At the HSE06 (relaxed in HSE06) level, the Cl_O defect in amorphous InGaZnO4 with a low mass density of 5.24 g cm⁻³ (averaged over sites) (remark: a learned potential made the glass; not checked against measurements) shows an energy of reaction of ½Cl2 with the oxygen vacancy of charge 0 to give a filled site of charge +1 (Fermi level at the bottom of the conduction band, negative if energetically favourable) of -2.04 eV and an energy of reaction of ½Cl2 with the oxygen vacancy of charge +2 to give a filled site of charge +1 (Fermi level at the bottom of the conduction band, negative if energetically favourable) of -2.60 eV.